Calculated properties

compound & experiment & theory & remark & conduction band offset Ec(ZnSe) − Ec(GaAs) [eV] \\
\hline
ZnSe(110)/GaAs(110) stack & the interface of ZnSe with GaAs: conduction band offset 0.26 eV (in size, (001) face, ZnSe on GaAs(001), Zn-rich interface, photoemission) & r2SCAN+rVV10 with HSE06 band edges & this method missed its lab check & 0.02 \\